Simulation summary

* amorphous Al<sub>2</sub>O<sub>3</sub> (7.2 OH per nm²) after chemisorption of Ru(C<sub>6</sub>H<sub>6</sub>)(chd) as O-Ru(C<sub>6</sub>H<sub>6</sub>)(chd·H)* at O-H* sites, with no ligand released, reaction Ru(C6H6)(chd·H)* + H2 → Ru(chd·H)(H2)* + C6H6 (with the co-reactant's H-H bond parted), 1.11 nm² surface unit cell, gas-phase pressure of 10 Pa: transition-state theory on r²SCAN+rVV10 (remark: not checked against measurements; a higher saddle may lie on the way; a lower path may exist; one patch of a glass that a learned potential made; the slab has a lower form; with estimated vibrations) log10 of the net turnover frequency in s⁻¹ at 150 °C, neglecting competing reactions -6.9, log10 of the net turnover frequency in s⁻¹ at 250 °C, neglecting competing reactions -4.9, log10 of the net turnover frequency in s⁻¹ at 350 °C, neglecting competing reactions -3.5, log10 of the net turnover frequency in s⁻¹ at 450 °C, neglecting competing reactions -2.4
* bare TiN(100) surface, reaction Mo(cht)(CO)3 → C10H7MoO3* + H* (by C-H scission, on the surface's metal atoms; Mo(cht)(CO)3 = tricarbonyl(cycloheptatriene)molybdenum) at a full inhibitor layer of trimethoxy(propyl)silane (bound by Si(nPr)(OMe)3 → SiC5H13O2* + CH3O*; 1.7 per nm²), less one molecule per cell,, 1.78 nm² surface unit cell, gas-phase pressure of 10 Pa: transition-state theory on optB88-vdW//r²SCAN+rVV10 (remark: not checked against measurements; assumes that the H is carried off; from a constrained structure, not a true saddle; its electronic state is in doubt; with estimated vibrations) log10 of the net turnover frequency in s⁻¹ at 150 °C, neglecting competing reactions -7.5, log10 of the net turnover frequency in s⁻¹ at 250 °C, neglecting competing reactions -3.6, log10 of the net turnover frequency in s⁻¹ at 350 °C, neglecting competing reactions -2.2
* amorphous Si3N4 with 4.3 NH2 and 4.3 NH per nm², carrying the product of N-H* + MoCp2H2 → N-MoH2(C5H5)* + CpH, reaction MoH2(C5H5)* + H2 → MoH3* + CpH, 1.16 nm² cell, gas at 10 Pa: transition-state theory on optB88-vdW//r²SCAN+rVV10 (remark: not checked against measurements; a lower path may exist; includes a rearrangement of the surface; its edge-sharing tetrahedra may be unusually reactive; one patch of a glass that a learned potential made; the product can fall back, so it assumes a further step that takes 1 s; the slab has a lower form; with estimated vibrations) log10 of the net turnover frequency in s⁻¹ at 150 °C, neglecting competing reactions -17.1, log10 of the net turnover frequency in s⁻¹ at 250 °C, neglecting competing reactions -16.1, log10 of the net turnover frequency in s⁻¹ at 350 °C, neglecting competing reactions -14.1, log10 of the net turnover frequency in s⁻¹ at 450 °C, neglecting competing reactions -11.3
* clean Ru(0001) surface, reaction [C4H9S]* + Ta(NtBu)(NMe2)3 → NMe2* + [C4H9S]Ta(NtBu)(NMe2)2 (Ta(NtBu)(NMe2)3 = (tert-butylimido)tris(dimethylamido)tantalum) at a full inhibitor layer of butanethiol (bound by BuSH → C4H9S* + ½ H2; 5.7 per nm²), 1.57 nm² surface unit cell, gas-phase pressure of 10 Pa: transition-state theory on rev-vdW-DF2//r²SCAN+rVV10 (remark: not checked against measurements; a surface atom is drawn up, over an unknown barrier; from a constrained structure, not a true saddle; the final products' energy is unknown; with estimated vibrations) log10 of the net turnover frequency in s⁻¹ at 150 °C, neglecting competing reactions -108.7, log10 of the net turnover frequency in s⁻¹ at 250 °C, neglecting competing reactions -89.2, log10 of the net turnover frequency in s⁻¹ at 350 °C, neglecting competing reactions -75.9